DFT results

1. amorphous SiO$_2$ surface model (OH coverage = 4.1 nm⁻²), band of the O-H stretch of OH bonded to Si (2 modes per cell) at the reacting site after the step O-H* + O-HfCl3* → (O)2HfCl2* + HCl (earlier: HfCl4 binds at O-H and loses Cl as HCl), cell area 1.5 nm²: rev-vdW-DF2 (remark: such values missed their lab check in r2SCAN+rVV10; one small patch, and a learned potential made the glass; the product may have lower forms) harmonic wavenumber (intensity-weighted mean) 3698 cm-1
2. Si, $\mathrm{O_{i}}$–$\mathrm{H_{i}}$, charge +1, Cs symmetry, local vibrational mode: the 3rd highest of 4, shared by the defect's O and H: HSE06 at r2SCAN's lattice harmonic wavenumber (64-site cell, one k-point) 1051 cm-1